DFT results

Compound  Symmetry  Case  Functional  Result
GdAg24InAl6F48  P1  -  HSE06  computed minimum vertical gap between the valence and conduction bands 2.83 eV
Al2(SeO4)3  P213  -  HSE06  computed band-gap energy 5.41 eV
Hf-W-Al compound Hf2W3Al  R-3m  (21-31) surface plane  r2SCAN  work function φ 3.63 eV
Ni-Pt compound Ni7Pt  Fm-3m  (111) surface plane  r2SCAN  r2SCAN energy change on adsorption of N2 without dissociation -0.51 eV